According to r²SCAN, a neutral native N interstitial in ZnGeN2 [P3m1, No. 156] (supercell size: 36 atoms) (remark: doubtful) has a net μ_spin per cell of 0.031 μ_B and a maximum site-projected spin moment of 0.002 μ_B.
At the LDA level, the (11-20) surface of silver subfluoride (Ag2F) [P-3m1, No. 164] (t_film = 5.9 Å) shows a D(E) averaged from about 0.2 eV below to about 0.2 eV above E_F of 0.176 states/eV per atom.
According to HSEsol, Nb replacing Ta in γ-Ba4Ta2O9 [P63/m, No. 176] (substitution level 1/4) has a theoretical largest eigenvalue gap in the neighborhood of the Fermi level of 5.446 eV and a theoretical HOMO-LUMO energy gap ΔE_HL of 5.446 eV.
According to LDA, a (010)-oriented BiSeCl surface [Pnma, No. 62] (t_film = 6.2 Å) has an ionisation energy of 6.01 eV.
According to LDA, B substituting for Si (next to 1 Ge and 3 Sn) in Sn2GeSi [P3m1] (1 in 8) (remark: doubtful) has a substitution energy of 0.77 eV.
At the r²SCAN level, W replacing Nb (6-fold site) in Nb3B2 [P4/mbm, No. 127] (substitution level 1/18) shows a unit-cell edge length a of 6.192 Å, a lattice parameter c of 3.286 Å, an avg. dopant–NN distance (6 neighbors) of 2.442 Å and a relative change in volume per atom of -0.576 %.
At the vdW-DF-C09 level, a neutral native Ti interstitial in Ba2TiPbO6 [P4mm, No. 99] (30-atom cell, μ_i = μ_i(pure element)) (remark: doubtful: it includes the strain energy of another functional's geometry) shows an E_form of -2.72 eV.
At the GGA-PBEsol level, a (100)-oriented RbO surface [Immm, No. 71] (t_film = 12.5 Å) shows an ionisation energy of 1.96 eV.
In experiments on Na2CO3 (C2/m), the formation enthalpy is -1130 kJ/mol (298 K). According to MACE-MPA-0+D3(BJ) (machine-learned potential), Na2CO3 [P63/mmc, No. 194] has a formation energy of -1.93 eV atom⁻¹.
When MnFeCoNi (fcc, Fm-3m) is measured, the saturation moment per atom is 0.19 μB (as-cast, not at 0 K). At the r2SCAN+rVV10 level, MnFeCoNi [Pmm2] shows a magnetic moment per atom of 2.08 μB per atom.
At the GGA-PBEsol level, a (100)-oriented Co2HfSi2 surface [I4/mmm, No. 139] (t_film = 7.4 Å) shows a vacuum work function of 4.66 eV.
According to r²SCAN, Ge substituting for B (site 2 of 2) in Al2BAs3 [P3m1] (1 in 6) has a substitution energy of -1.03 eV.